Se-doped a-Ti0.50(Si,Ge)0.50/Si0.5Ge0.5 contact sample 2 (dopant on Si site 1, plane 5, coordination: 2 Ge + 2 Si) by a tunnelling model on HSE06+SOC -> log10 of the contact resistivity in Ω cm² -9.46
substitutional P dopant on Ge site 4 (atomic plane 1, coordinated to 2 Ti and 3 Ge) in sample 16 of an amorphous Ti0.50(Si,Ge)0.50 contact to Si0.5Ge0.5 by a tunnelling model on r2SCAN (VASP, relaxed) -> log10 of the contact resistivity in Ω cm² -8.73
tin replacing silicon at site 4 (surrounded by 2 Ti and 4 Si) in atomic plane 2 of sample 9 of an amorphous Ti0.50Si0.50 contact on silicon by a tunnelling model on r2SCAN (VASP, relaxed) -> log10 of the contact resistivity in Ω cm² -9.26
B in a void of the film (site 3, with 3 Ti, 4 Ge and 1 Si as neighbours) at a contact of amorphous Ti0.50(Si,Ge)0.50 on Si0.5Ge0.5, sample 16 by a tunnelling model on r2SCAN (our DFT code, unrelaxed) -> log10 of the contact resistivity in Ω cm² -9.18